{"formula": "Sr2Bi2O5", "sg": "No. 14", "case": "neutral V_O (site 2 of 3), 36-atom cell, μ_i = μ_i(pure element)", "xc": "r2SCAN+D3(BJ)", "remark": "doubtful: it includes the strain energy of another functional's geometry", "defect formation energy [eV]": 3.74}
{"formula": "TaRuPt2", "sg": "No. 123", "case": "neutral Pt_Ru, supercell of 32 atoms", "xc": "DFT-HSE06", "density of states within about 0.4 eV of the Fermi level [states/eV per atom]": 0.382}
{"formula": "ordered Sn0.25Ge0.75O2", "sg": "No. 12", "case": "Fe_Ge (site 2 of 2), 1 in every 9 substituted", "xc": "DFT-HSE06", "remark": "doubtful: two programs disagree under PBEsol", "substitution energy [eV]": 1.81}
{"formula": "InAl4PSb4", "sg": "I-4", "xc": "PET-OMAD-S (machine-learned potential)", "energy of formation [eV per atom]": -0.17}